Formula & System & Theory & Remark & Total electron-impact ionization cross section at 100 eV [Å²] & Total electron-impact ionization cross section at 200 eV [Å²] & Total electron-impact ionization cross section at 500 eV [Å²] & Total electron-impact ionization cross section at 1000 eV [Å²] \\
\hline
gaseous SiF2(NH2)2 & name: diaminodifluorosilane & binary-encounter-Bethe (BEB) theory on Hartree-Fock orbitals with an ωB97M-V threshold & not checked against measurements & 8.96 & 7.72 & 4.84 & 3.01 \\
gaseous RuHF3 & name: trifluorohydridoruthenium & binary-encounter-Bethe (BEB) theory on Hartree-Fock orbitals with an ωB97M-V threshold & not checked against measurements; Hartree-Fock's electronic state may differ from DFT's; a ground state's spin is unsure & 7.63 & 6.98 & 4.61 & 2.94 \\
gaseous NiFCl & name: chlorofluoronickel & binary-encounter-Bethe (BEB) theory on Hartree-Fock orbitals with an ωB97M-V threshold & not checked against measurements; Hartree-Fock's electronic state may differ from DFT's & 6.58 & 5.74 & 3.75 & 2.40 \\
gaseous GeCl(OMe) & name: chloro(methoxo)germanium & binary-encounter-Bethe (BEB) theory on Hartree-Fock orbitals with an ωB97M-V threshold & not checked against measurements & 10.1 & 8.00 & 4.67 & 2.82 \\